Calculated properties

1. Rb3NaBe2F8 (P-3m1), electrons: r2SCAN + SOC thermoelectric power (TEP) at 300 K with doping of 1e+18 per cubic centimetre -411 μV K⁻¹, thermoelectric power (TEP) at 300 K with doping of 1e+19 per cubic centimetre -219 μV K⁻¹, thermoelectric power (TEP) at 300 K with doping of 1e+20 per cubic centimetre -71 μV K⁻¹
2. Nb4SiSe8 (R3m, #160): r2SCAN meta-GGA average on-site IFC (Nb) 236 N/m, average on-site IFC (Si) 178 N/m, average on-site IFC (Se) 145 N/m
3. Cr4SiSe8 (F-43m, #216), for T = 300 K: r2SCAN meta-GGA 50% thermal conductivity accumulation frequency at 100 nm grain size 50 cm^-1, 90% thermal conductivity accumulation frequency at 100 nm grain size 115 cm^-1
4. ordered Hf0.75Zr0.25O2 (I-42m, #121), for T = 300 K: r2SCAN meta-GGA 50% thermal conductivity accumulation frequency 187 cm^-1, 90% thermal conductivity accumulation frequency 506 cm^-1
5. ErVO4 (I41/amd), at 600 K: r2SCAN meta-GGA 50% thermal conductivity accumulation frequency 66 cm^-1, 90% thermal conductivity accumulation frequency 294 cm^-1
6. perovskite LiNiH3: r2SCAN meta-GGA plasma frequency ωp 6.3 eV, rms Fermi velocity √⟨v_F²⟩ 0.85 ×10⁶ m/s, electronic density of states N(EF) for both spin directions 0.14 per eV per atom, electron–phonon coupling constant λ 0.27, electron–phonon transport coupling constant λtr 0.31, phonon energy at which the cumulative transport electron-phonon coupling reaches half its total 91 meV
7. ordered WSe0.5S1.5 (P-6m2, #187): r2SCAN + SOC (remark: The undoped crystal's own electrons and holes change the coefficient by 10 μV/K or more up to 10¹⁸ per cm³ at 900 K, and the second set's often at heavier doping and lower temperature too. Those values hang on the gap, and on giving electrons and holes the same relaxation time. r2SCAN usually makes a gap too narrow. HSE06 gives these bands a gap of 1.14 eV) intrinsic electron or hole concentration at 600 K 1.8e+16 per cm³, intrinsic electron or hole concentration at 900 K 6e+17 per cm³
8. ordered Sn0.8Ge0.2Te (I4, #79): HSE06 + SOC Seebeck coefficient S of the undoped material at 300 K 107 μV K⁻¹, Seebeck coefficient S of the undoped material at 600 K 102 μV K⁻¹, Seebeck coefficient S of the undoped material at 900 K 78 μV K⁻¹